Computed values

compound & method & remark & thermochemical threshold energy at 0 K [eV] \\
\hline
gas-phase electron-impact dissociative ionization e + IrBr(CO)$_{3}$ → Ir(CO)$_{3}$⁺ + Br + 2e & CCSD(T)//ωB97X-D3(BJ) & not checked against measurements & 11.14 \\